Computed values

Formula	Space group	Case	Theory	Remark	Result
IrPd3Zn4	P4/mmm	-	MACE-MPA-0 (machine-learned potential)	without LO-TO splitting	highest optical phonon frequency at Γ 189 cm⁻¹
Al2GaN3	I-4m2	at a pressure of 6 GPa	PBEsol	-	V/N 10.5 Å3/atom
Cd2B	P-3m1	-	OFR2	-	electronic density of states near the Fermi level (within about 0.2 eV) 0.324 states/eV per atom
CrMn6Nb4V	I4/mmm	-	r2SCAN	-	formation enthalpy 0.10 eV per atom